DFT results

Q: What does HSE06 give for Ta on Si's site in 4H-SiC (P63mc) (in its lowest form at each charge) (remark: not checked against measurements)?
A: The (+1/0) charge transition level above the VBM at -1.5% hydrostatic volume change is 2.526 eV, the (+1/0) charge transition level above the VBM at +1.5% hydrostatic volume change is 2.475 eV, the CTL (+1/0) referenced to the valence band edge, -2% in-plane biaxial strain on (001) is 2.523 eV, the CTL (+1/0) referenced to the valence band edge, +2% in-plane biaxial strain on (001) is 2.313 eV, the Fermi level above E<sub>V</sub> at which the stable charge state changes between +1 and 0, for the lowest-energy defect orientation at -1% strain under uniaxial stress along [100] is 2.428 eV and the Fermi level above E<sub>V</sub> at which the stable charge state changes between +1 and 0, for the lowest-energy defect orientation at +1% strain under uniaxial stress along [100] is 2.422 eV.